formula	symmetry	theory	incompressibility [GPa]
tetragonal Ti-Pd-Cu compound TiPdCu	I4mm, tetragonal	PET-MAD-S 1.6 (machine-learned potential)	144